Calculated properties

MgCdZnO3 (P3m1) (uniaxial strain ∥ [1-100]: -0.75%) was studied in MACE-MPA-0 (machine-learned potential), where its energy difference ΔE with respect to the unstrained lattice equals 0.224 meV/atom and its σ_uniaxial (tensile > 0) equals -0.677 GPa.
Ba2CuAuO4 (P4/mmm) (under biaxial strain of -2% in the (100) plane) was studied in SevenNet-0 (machine-learned potential), where its energy difference ΔE with respect to the unstrained lattice equals 6.010 meV/atom and its ⟨σ∥⟩ (tension positive) equals -2.719 GPa.
Pb5SnTe6 (C2/m) (under biaxial strain of +2.25% in the (100) plane) was studied in rev-vdW-DF2, where its energy difference ΔE with respect to the unstrained lattice equals 6.074 meV/atom and its ⟨σ∥⟩ (tension positive) equals 1.193 GPa.
Within HISS+SOC, In4As2NP (Cm) (under uniaxial strain of +3% in the [001] direction, other dimensions fixed) is found to have an energy difference ΔE with respect to the unstrained lattice of 8.296 meV/atom and a σ_uniaxial (tensile > 0) of 3.658 GPa.
Within GFN1-xTB (tight binding), Sn2Ge5C (Cmm2) (under biaxial strain of -0.8% in the (100) plane) is found to have an energy difference ΔE with respect to the unstrained lattice of 0.993 meV/atom and a ⟨σ∥⟩ (tension positive) of -0.888 GPa.
Within rVV10, GeBi2Te4 (R-3m) (uniaxial strain ∥ [1-100]: -0.75%) is found to have an energy difference ΔE with respect to the unstrained lattice of 0.305 meV/atom and a σ_uniaxial (tensile > 0) of -0.382 GPa.
Within r²SCAN, 2H-copper(I) aluminate (uniaxial strain ∥ [1-100]: -4.5%) is found to have an energy difference ΔE with respect to the unstrained lattice of 20.27 meV/atom and a σ_uniaxial (tensile > 0) of -14.50 GPa.
ScInZnSe3 (Cmcm) (under biaxial strain of -1% in the (010) plane) was studied in GGA-PBEsol, where its energy difference ΔE with respect to the unstrained lattice equals 1.317 meV/atom and its ⟨σ∥⟩ (tension positive) equals -0.913 GPa.
rock-salt CaO (Fm-3m) (-3% biaxial strain in the (111) plane, other dimensions held) was studied in GGA-PBEsol, where its energy difference ΔE with respect to the unstrained lattice equals 24.14 meV/atom and its ⟨σ∥⟩ (tension positive) equals -9.669 GPa.
Within PET-OMAD-S (machine-learned potential), WZ indium(III) phosphide (under biaxial strain of -1.5% in the (10-10) plane) is found to have an energy difference ΔE with respect to the unstrained lattice of 4.088 meV/atom and a ⟨σ∥⟩ (tension positive) of -1.759 GPa.
Within revTPSS, ordered Si0.5Ge0.5 (Amm2) (under +4.5% shear between [100] and [001]) is found to have an energy difference ΔE with respect to the unstrained lattice of 9.234 meV/atom and a shear stress τ of 3.098 GPa.
LuTaS4 (C2/c) (uniaxial strain ∥ [001]: +1%) was studied in GGA-PBEsol, where its energy difference ΔE with respect to the unstrained lattice equals 0.816 meV/atom and its σ_uniaxial (tensile > 0) equals 1.295 GPa.
wurtzite zinc(II) sulfide (under +0.75% shear between [0001] and [1-100]) was studied in PET-OMat-S (machine-learned potential), where its energy difference ΔE with respect to the unstrained lattice equals 0.103 meV/atom and its shear stress τ equals 0.222 GPa.
aluminium arsenide (under biaxial strain of +1.5% in the (001) plane) was studied in GGA-PBEsol, where its energy difference ΔE with respect to the unstrained lattice equals 3.279 meV/atom and its ⟨σ∥⟩ (tension positive) equals 1.531 GPa.
Within SCAN, rock-salt magnesium selenide (Fm-3m) (under biaxial strain of +3% in the (110) plane) is found to have an energy difference ΔE with respect to the unstrained lattice of 15.62 meV/atom and a ⟨σ∥⟩ (tension positive) of 4.014 GPa.
Cs2HfCl4Br2 (C2/m) (under biaxial strain of +3% in the (100) plane) was studied in GGA-PBEsol, where its energy difference ΔE with respect to the unstrained lattice equals 2.786 meV/atom and its ⟨σ∥⟩ (tension positive) equals 0.385 GPa.